[r2SCAN+rVV10] (101)-oriented alpha-cristobalite SiO₂ with 4.9 Q3 Si-OH surface sites per nm², gain peak (mostly the twist of CH2 bonded to two C; the higher in wavenumber of 2 such) in the infrared difference spectrum (after less before, reacting groups only, field normal to the surface, 20 cm-1 line width) of the step O-H* + Ir(EtCp)(cod) → O-Ir(cod)* + EtCpH (cod = 1,5-cyclooctadiene), slab model with a cell area of 1.6 nm² (remark: not checked against measurements; the product may have lower forms): IR intensity increase ΔI per cell, as one line of the same peak height = 2.3 km/mol
[r2SCAN+rVV10] hydroxylated monoclinic HfO2(-111), with 2.3 terminal OH and 2.3 bridging OH per nm², gain peak (mostly the symmetric C-H stretch of CH3 bonded to C; the higher in wavenumber of 2 such) in the infrared difference spectrum (after less before, reacting groups only, field normal to the surface, 20 cm-1 line width) of the step O-H* + GaEt3 → O-GaEt2* + C2H6, 1.3 nm² cell (remark: not checked against measurements; the product may have lower forms): IR intensity increase ΔI per cell, as one line of the same peak height = 1.3 km/mol
[r2SCAN+rVV10] bare Ru(0001), gain peak (mostly the C-H stretch of CH bonded to two C and Ru) in the infrared difference spectrum (after less before, reacting groups only, field normal to the surface, 20 cm-1 line width) of the step RuCp2 → C10H9Ru* + H* (RuCp2 dissociates at a C-H bond of a ring), 1.0 nm² cell (remark: not checked against measurements; the product may have lower forms): IR intensity increase ΔI per cell, as one line of the same peak height = 3.7 km/mol
[r2SCAN+rVV10] Si(100)-(2×1), with one H on each dimer atom, gain peak (mostly the twist of CH2 bonded to C and N) in the infrared difference spectrum (after less before, reacting groups only, field normal to the surface, 20 cm-1 line width) of the step Si-H* + Hf(NEt2)4 → Si-Hf(NEt2)3* + HNEt2, 1.2 nm² cell (remark: not checked against measurements; the product may have lower forms): IR intensity increase ΔI per cell, as one line of the same peak height = 11 km/mol
[r2SCAN+rVV10] hydroxylated (0001) surface of wurtzite ZnO with 5.6 bridging OH groups per nm², gain peak (mostly the O-H stretch of weakly hydrogen-bonded OH bonded to three Zn) in the infrared difference spectrum (after less before, reacting groups only, field normal to the surface, 20 cm-1 line width) of the step O-H* + SiMe3(NMe2) → O-SiMe3* + HNMe2, slab model with a cell area of 1.1 nm² (remark: not checked against measurements; the slab has an unscreened polarization field; the product may have lower forms): IR intensity increase ΔI per cell, as one line of the same peak height = 12 km/mol
[r2SCAN+rVV10] (2×1)-O on Mo(110), 0.5 ML, threefold hollow adsorption, gain peak (mostly the up-and-down vibration of H bonded to three Mo) in the infrared difference spectrum (after less before, reacting groups only, field normal to the surface, 20 cm-1 line width) of the step NH3 → NH2* + H* (NH3 dissociates at a bond to H), slab model with a cell area of 1.1 nm² (remark: not checked against measurements; the product may have lower forms): IR intensity increase ΔI per cell, as one line of the same peak height = 1.6 km/mol
[r2SCAN+rVV10] β-Si₃N₄(0001) with 6.0 NH₂/nm² and 6.0 NH/nm², gain peak (mostly the bend of NH bonded to two B and Si) in the infrared difference spectrum (after less before, reacting groups only, field normal to the surface, 20 cm-1 line width) of the step N-H* + B2H6 → N-B2H5* + H2, slab model with a cell area of 1.5 nm² (remark: not checked against measurements; the product may have lower forms): IR intensity increase ΔI per cell, as one line of the same peak height = 37 km/mol
[r2SCAN+rVV10] clean AlAs(110), gain peak (mostly the umbrella of CH3 bonded to C; the higher in wavenumber of 2 such) in the infrared difference spectrum (after less before, reacting groups only, field normal to the surface, 20 cm-1 line width) of the step AsH2C(CH3)3(g) → AsHC(CH3)3* + H* (at two bonded surface atoms (bare Al and bare As)), slab model with a cell area of 1.4 nm² (remark: not checked against measurements; the product may have lower forms): IR intensity increase ΔI per cell, as one line of the same peak height = 1.8 km/mol